Calculated properties

monoclinic Ti₅Te₂Se₂ [C2/m, monoclinic] was studied in PBEsol (remark: without LO-TO splitting), where its top optical phonon equals 307 cm⁻¹.

Within PBE+D3(BJ), monoclinic HfZrSe₂Te₂ [P2/m, monoclinic] (remark: without LO-TO splitting) is found to have a top optical phonon of 223 cm⁻¹.

hexagonal InVC₂ [P6₃mc, hexagonal] was studied in PBEsol (remark: without LO-TO splitting), where its top optical phonon equals 876 cm⁻¹.

Within MACE-MPA-0 (machine-learned potential), tetragonal LaSi₂TaO₈ [I4̄m2, tetragonal] (remark: without LO-TO splitting) is found to have a top optical phonon of 1001 cm⁻¹.